First-principles data

When ordered Cs₂AuAs₀.₅P₀.₅ in Amm2 is calculated with r2SCAN meta-GGA, the ΔEf is -0.60 eV/atom.

We ran SevenNet-0+D3(BJ) (machine-learned potential) on ScTaO4 in Pmn21 and found that its ΔEf is -3.11 eV/atom.

When TaRu₂In in P4/mmm is calculated with r2SCAN meta-GGA, the ΔEf is -0.41 eV/atom.

When ordered WAl₀.₅In₀.₅O₄ in Cm is calculated with SOGGA, the ΔEf is -2.17 eV/atom.

We ran PET-OMAD-S (machine-learned potential) on Ti6In6PN2 in C2/m and found that its ΔEf is -0.83 eV/atom.

When Ag₃Zn₆Ga₂BO₁₂ in I222 is calculated with DFT (PBEsol), the ΔEf is -1.38 eV/atom.

When Mg₃ZrAu₂ in Pmc2₁ is calculated with PET-OMAD-S (machine-learned potential) (remark: doubtful: it relaxed to a cell whose proportions differ from the given one's by over 8%), the ΔEf is -0.46 eV/atom.

We ran SevenNet-l3i5+D3(BJ) (machine-learned potential) on Ba₂IrZnO₆ in Fm3̄m (remark: not the ground state) and found that its ΔEf is -1.79 eV/atom.

When Zn6S2SeTe3 in Cm is calculated with HSE06 hybrid DFT, the ΔEf is -0.72 eV/atom.

When Mo₃Sb in Pm3̄n is calculated with RPA@r²SCAN, the ΔEf is 0.04 eV/atom.

When Zr₆MnInBi in P6̄ is calculated with vdW-DF-cx (remark: doubtful: it includes the strain energy of another functional's geometry), the ΔEf is -0.27 eV/atom.

We ran mBEEF on Au₅In₂ in C2/c (remark: doubtful: it includes the strain energy of another functional's geometry) and found that its ΔEf is -0.17 eV/atom.

We ran DFT (PBEsol) on Zr₃FeAl₃Si₂ in P6̄2m and found that its ΔEf is -0.70 eV/atom.

We ran r2SCAN meta-GGA on Ag₃Cu in P6₃/mmc and found that its ΔEf is 0.09 eV/atom.

We ran r2SCAN meta-GGA on ordered MnRuRhSi₀.₇₅Ge₀.₂₅ in P4̄3m (remark: doubtful: it includes the strain energy of another functional's geometry) and found that its ΔEf is -0.60 eV/atom.

We ran PET-OMat-S (machine-learned potential) on TaCrAlC in P-6m2 and found that its ΔEf is -0.33 eV/atom.

When CsAsH₂ in Cm is calculated with DFT (PBEsol), the ΔEf is -0.23 eV/atom.

When Ti₃NbNi₄ in I4mm is calculated with PET-OMat-S (machine-learned potential), the ΔEf is -0.30 eV/atom.

We ran SCAN on Ca3SbBr3 in Pm-3m and found that its ΔEf is -1.98 eV/atom.

We ran r²SCAN-L on ordered CuNiZn₂Si₀.₅Ge₀.₅ in P2/m (remark: doubtful: it includes the strain energy of another functional's geometry) and found that its ΔEf is -0.12 eV/atom.

We ran SCAN+rVV10 on Fr4HgAsP in P21/m (remark: doubtful: it includes the strain energy of another functional's geometry) and found that its ΔEf is -0.48 eV/atom.

When Sc₈Pd₄AgHgIn₂ in P2/m is calculated with SOGGA, the ΔEf is -0.63 eV/atom.

We ran BEEF-vdW on PtAg₃ in C2/m (remark: doubtful: it includes the strain energy of another functional's geometry) and found that its ΔEf is 0.01 eV/atom.

We ran MACE-MPA-0 (machine-learned potential) on CdSnPAs in I212121 and found that its ΔEf is -0.11 eV/atom.

When PbCdSe₂ in P6₃mc is calculated with DFT (PBEsol), the ΔEf is -0.45 eV/atom.

We ran r²SCAN+D4 on CuAuAg7 in P312 (remark: doubtful: it includes the strain energy of another functional's geometry) and found that its ΔEf is 0.01 eV/atom.

We ran HSE06 hybrid DFT on ordered PtSe₀.₂₅S₀.₇₅ in Pm3̄m (remark: doubtful: it includes the strain energy of another functional's geometry) and found that its ΔEf is 0.04 eV/atom.

When AgInSnSe4 in Imma is calculated with r2SCAN meta-GGA, the ΔEf is -0.48 eV/atom.

When BaCaCoN₂ in C2/m is calculated with PET-OMat-S (machine-learned potential), the ΔEf is -0.56 eV/atom.

We ran DFT (PBEsol) on Ir2Cu3Al3 in P3m1 and found that its ΔEf is -0.35 eV/atom.

We ran mBEEF on ScMnGe in I4/mmm (remark: doubtful: it includes the strain energy of another functional's geometry) and found that its ΔEf is -0.50 eV/atom.

When TaW₂ReSe₈ in Pmm2 is calculated with DFT-LDA (remark: doubtful: it includes the strain energy of another functional's geometry), the ΔEf is -0.56 eV/atom.